Computed values

compound	system	functional	remark	result
gas-phase reaction PH2(OMe) → PH3 + HCHO	-	PBE0-D3(BJ)	-	magnitude of the imaginary frequency at the transition state 1074 cm⁻¹; breaking C-H bond length in the transition state 1.950 angstrom; breaking P-O bond length in the transition state 1.573 angstrom; transition-state P-H bond length (bond being formed) 1.438 angstrom
gas-phase reaction Hf(OtBu)4 + HF → HfF(OtBu)3 + tBuOH	-	PBE0-D3(BJ)	-	magnitude of the imaginary frequency at the transition state 186 cm⁻¹; breaking F-H bond length in the transition state 1.079 angstrom; breaking Hf-O bond length in the transition state 2.074 angstrom; transition-state O-H bond length (bond being formed) 1.275 angstrom; transition-state Hf-F bond length (bond being formed) 2.376 angstrom
the gas-phase reaction Mg(OEt)2 + H2O → Mg(OH)(OEt) + EtOH	-	PBE0-D3(BJ)	-	magnitude of the imaginary frequency at the transition state 792 cm⁻¹; breaking O-H bond length in the transition state 1.193 angstrom; breaking Mg-O bond length in the transition state 1.934 angstrom; transition-state O-H bond length (bond being formed) 1.235 angstrom; transition-state Mg-O bond length (bond being formed) 1.963 angstrom
gas-phase reaction ZnMe(StBu) → ZnMe(SH) + Me2C=CH2	-	PBE0-D3(BJ)	-	magnitude of the imaginary frequency at the transition state 1033 cm⁻¹; breaking C-H bond length in the transition state 1.208 angstrom; breaking S-C bond length in the transition state 2.846 angstrom; transition-state S-H bond length (bond being formed) 1.934 angstrom
the gas-phase reaction Ti(N(CH3)2)2Cl2 → TiH(N(CH3)2)Cl2 + CH3NCH2	-	PBE0-D3(BJ)	-	magnitude of the imaginary frequency at the transition state 267 cm⁻¹; C-H bond length in the transition state (breaking bond) 2.112 angstrom; Ti-N bond length in the transition state (breaking bond) 2.24 angstrom; forming Ti-H bond distance at the TS 1.735 angstrom
gas-phase reaction WCp2H2 + NH3 → WCp2H(NH2) + H2	-	PBE0-D3(BJ)	-	magnitude of the imaginary frequency at the transition state 551 cm⁻¹; breaking N-H bond length in the transition state 1.652 angstrom; breaking W-H bond length in the transition state 1.892 angstrom; R(H-H) at the transition state, bond formation 0.869 angstrom; transition-state W-N bond length (bond being formed) 2.112 angstrom
gas-phase reaction WCl5 + HF → WFCl4 + HCl	-	PBE0-D3(BJ)	spin-orbit coupling is treated only roughly	magnitude of the imaginary frequency at the transition state 678 cm⁻¹; breaking F-H bond length in the transition state 1.200 angstrom; breaking W-Cl bond length in the transition state 2.562 angstrom; transition-state Cl-H bond length (bond being formed) 1.506 angstrom; transition-state W-F bond length (bond being formed) 2.054 angstrom
the gas-phase reaction WO2I2 + H2 → WO2HI + HI	-	PBE0-D3(BJ)	-	magnitude of the imaginary frequency at the transition state 125 cm⁻¹; r<sub>TS</sub>(H-H, breaking) 1.233 angstrom; breaking W-I bond length in the transition state 3.230 angstrom; transition-state I-H bond length (bond being formed) 1.739 angstrom; transition-state W-H bond length (bond being formed) 1.763 angstrom
gas-phase reaction NbF5 + SiH4 → NbHF4 + SiH3F	-	PBE0-D3(BJ)	-	magnitude of the imaginary frequency at the transition state 280 cm⁻¹; breaking Si-H bond length in the transition state 1.692 angstrom; breaking Nb-F bond length in the transition state 2.098 angstrom; transition-state Nb-H bond length (bond being formed) 1.885 angstrom; transition-state F-Si bond length (bond being formed) 1.852 angstrom
the gas-phase reaction Rh(C5Me5)(CO)2 + H2 → RhH(CO)2 + C5Me5H	-	PBE0-D3(BJ)	-	magnitude of the imaginary frequency at the transition state 1023 cm⁻¹; r<sub>TS</sub>(H-H, breaking) 1.052 angstrom; breaking Rh-C bond length in the transition state 2.841 angstrom; transition-state C-H bond length (bond being formed) 1.476 angstrom; transition-state Rh-H bond length (bond being formed) 1.681 angstrom
gas-phase reaction Sn(NEtMe)2 → Sn(NHMe)(NEtMe) + C2H4	-	PBE0-D3(BJ)	-	magnitude of the imaginary frequency at the transition state 1096 cm⁻¹; breaking C-H bond length in the transition state 1.686 angstrom; breaking N-C bond length in the transition state 1.529 angstrom; transition-state N-H bond length (bond being formed) 1.159 angstrom
gas-phase reaction MoO2HBr → MoO2 + HBr	-	PBE0-D3(BJ)	-	magnitude of the imaginary frequency at the transition state 541 cm⁻¹; breaking Mo-H bond length in the transition state 2.647 angstrom; breaking Mo-Br bond length in the transition state 2.669 angstrom; transition-state Br-H bond length (bond being formed) 1.453 angstrom
gas-phase reaction Se(iBu)2 → SeH(iBu) + Me2C=CH2	-	PBE0-D3(BJ)	-	magnitude of the imaginary frequency at the transition state 1782 cm⁻¹; breaking C-H bond length in the transition state 1.293 angstrom; breaking Se-C bond length in the transition state 2.768 angstrom; transition-state Se-H bond length (bond being formed) 1.942 angstrom
the gas-phase reaction AlH2Br → AlH + HBr	-	PBE0-D3(BJ)	-	magnitude of the imaginary frequency at the transition state 467 cm⁻¹; breaking Al-H bond length in the transition state 1.764 angstrom; breaking Al-Br bond length in the transition state 2.817 angstrom; transition-state Br-H bond length (bond being formed) 1.682 angstrom
the gas-phase reaction Mg(iPr-amd)2 + NH3 → Mg(NH2)(iPr-amd) + HiPr-amd	iPr-amd: N,N'-diisopropylacetamidinato	PBE0-D3(BJ)	-	magnitude of the imaginary frequency at the transition state 924 cm⁻¹; breaking N-H bond length in the transition state 1.340 angstrom; breaking Mg-N bond length in the transition state 3.113 angstrom; transition-state N-H bond length (bond being formed) 1.243 angstrom; transition-state Mg-N bond length (bond being formed) 2.037 angstrom
the gas-phase reaction Al(N(CH3)2)I2 → AlHI2 + CH3NCH2	-	PBE0-D3(BJ)	-	magnitude of the imaginary frequency at the transition state 570 cm⁻¹; C-H bond length in the transition state (breaking bond) 1.784 angstrom; Al-N bond length in the transition state (breaking bond) 1.937 angstrom; forming Al-H bond distance at the TS 1.687 angstrom
the gas-phase reaction Ti(NEt2)4 + H2S → Ti(NEt2)3(SH) + HNEt2	-	PBE0-D3(BJ)	-	magnitude of the imaginary frequency at the transition state 896 cm⁻¹; breaking S-H bond length in the transition state 1.603 angstrom; breaking Ti-N bond length in the transition state 2.043 angstrom; transition-state N-H bond length (bond being formed) 1.365 angstrom; transition-state Ti-S bond length (bond being formed) 3.814 angstrom
gas-phase reaction Rh(allyl)3 + H2 → Rh(allyl)2H + propene	-	PBE0-D3(BJ)	-	magnitude of the imaginary frequency at the transition state 986 cm⁻¹; r<sub>TS</sub>(H-H, breaking) 1.070 angstrom; breaking Rh-C bond length in the transition state 2.276 angstrom; transition-state C-H bond length (bond being formed) 1.557 angstrom; transition-state Rh-H bond length (bond being formed) 1.651 angstrom
the gas-phase reaction Bi(OEt)3 → BiH(OEt)2 + MeCHO	-	PBE0-D3(BJ)	-	magnitude of the imaginary frequency at the transition state 505 cm⁻¹; breaking C-H bond length in the transition state 1.458 angstrom; breaking Bi-O bond length in the transition state 2.507 angstrom; transition-state Bi-H bond length (bond being formed) 1.964 angstrom
gas-phase reaction InMe2(NEt2) → InMe2(NHEt) + C2H4	-	PBE0-D3(BJ)	-	magnitude of the imaginary frequency at the transition state 1224 cm⁻¹; breaking C-H bond length in the transition state 1.633 angstrom; breaking N-C bond length in the transition state 1.523 angstrom; transition-state N-H bond length (bond being formed) 1.180 angstrom
gas-phase reaction In(OEt) → InH + MeCHO	-	ωB97M-V	-	magnitude of the imaginary frequency at the transition state 132 cm⁻¹; breaking C-H bond length in the transition state 2.158 angstrom; breaking In-O bond length in the transition state 2.447 angstrom; transition-state In-H bond length (bond being formed) 1.899 angstrom
gas-phase reaction CaCp2 + H2O → CaCp(OH) + CpH	-	PBE0-D3(BJ)	-	magnitude of the imaginary frequency at the transition state 708 cm⁻¹; breaking O-H bond length in the transition state 1.427 angstrom; breaking Ca-C bond length in the transition state 2.899 angstrom; transition-state C-H bond length (bond being formed) 1.268 angstrom; transition-state Ca-O bond length (bond being formed) 2.139 angstrom
the gas-phase reaction Ta(NEt)(OiPr)3 → Ta(NEt)(OH)(OiPr)2 + propene	-	PBE0-D3(BJ)	-	magnitude of the imaginary frequency at the transition state 1599 cm⁻¹; breaking C-H bond length in the transition state 1.282 angstrom; breaking O-C bond length in the transition state 2.116 angstrom; transition-state O-H bond length (bond being formed) 1.391 angstrom
gas-phase reaction SiMe3Cl + HF → SiMe3F + HCl	-	PBE0-D3(BJ)	-	magnitude of the imaginary frequency at the transition state 278 cm⁻¹; breaking F-H bond length in the transition state 1.028 angstrom; breaking Si-Cl bond length in the transition state 2.527 angstrom; transition-state Cl-H bond length (bond being formed) 1.678 angstrom; transition-state Si-F bond length (bond being formed) 2.047 angstrom
gas-phase reaction SeH(OMe) → Se + MeOH	-	PBE0-D3(BJ)	-	magnitude of the imaginary frequency at the transition state 1509 cm⁻¹; breaking Se-H bond length in the transition state 1.592 angstrom; breaking Se-O bond length in the transition state 1.980 angstrom; transition-state O-H bond length (bond being formed) 1.302 angstrom
the gas-phase reaction GeCl3(NEt2) → GeHCl3 + EtN=CHMe	-	PBE0-D3(BJ)	-	magnitude of the imaginary frequency at the transition state 891 cm⁻¹; breaking C-H bond length in the transition state 1.767 angstrom; breaking Ge-N bond length in the transition state 1.918 angstrom; transition-state Ge-H bond length (bond being formed) 1.721 angstrom
the gas-phase reaction TeH(vinyl) → TeH2 + C2H2	-	PBE0-D3(BJ)	-	magnitude of the imaginary frequency at the transition state 123 cm⁻¹; breaking C-H bond length in the transition state 1.096 angstrom; breaking Te-C bond length in the transition state 4.340 angstrom; transition-state Te-H bond length (bond being formed) 3.003 angstrom
gas-phase reaction Mg(NEtMe)2 + NH3 → Mg(NH2)(NEtMe) + HNEtMe	-	PBE0-D3(BJ)	-	magnitude of the imaginary frequency at the transition state 1225 cm⁻¹; breaking N-H bond length in the transition state 1.277 angstrom; breaking Mg-N bond length in the transition state 2.062 angstrom; transition-state N-H bond length (bond being formed) 1.358 angstrom; transition-state Mg-N bond length (bond being formed) 2.065 angstrom
the gas-phase reaction SiHCl3 + HF → SiHFCl2 + HCl	-	PBE0-D3(BJ)	-	magnitude of the imaginary frequency at the transition state 454 cm⁻¹; breaking F-H bond length in the transition state 1.091 angstrom; breaking Si-Cl bond length in the transition state 2.394 angstrom; transition-state Cl-H bond length (bond being formed) 1.598 angstrom; transition-state Si-F bond length (bond being formed) 1.864 angstrom
gas-phase reaction cyclo[CH2CH2CH2CH2CH2CH2CH2CH2] → cyclo[CH2CH2CH2CH2CH2CH2CHCH] + H2	-	PBE0-D3(BJ)	-	magnitude of the imaginary frequency at the transition state 1725 cm⁻¹; shortest C-H distance in the transition state (breaking bond) 1.572 Å; longest C-H distance in the transition state (breaking bond) 1.619 Å; H–H distance of the newly forming bond in the transition structure 0.962 angstrom
gas-phase reaction Al(CH2CHCH2)Cl2 → AlHCl2 + CH2CCH2	-	PBE0-D3(BJ)	a bond opens before this saddle, over an unknown barrier	magnitude of the imaginary frequency at the transition state 644 cm⁻¹; C-H bond length in the transition state (breaking bond) 1.778 angstrom; Al-C bond length in the transition state (breaking bond) 2.098 angstrom; forming Al-H bond distance at the TS 1.634 angstrom
gas-phase reaction ZnEt2 + HF → ZnEtF + C2H6	-	PBE0-D3(BJ)	-	magnitude of the imaginary frequency at the transition state 1002 cm⁻¹; breaking F-H bond length in the transition state 1.161 angstrom; breaking Zn-C bond length in the transition state 2.123 angstrom; transition-state C-H bond length (bond being formed) 1.423 angstrom; transition-state Zn-F bond length (bond being formed) 2.099 angstrom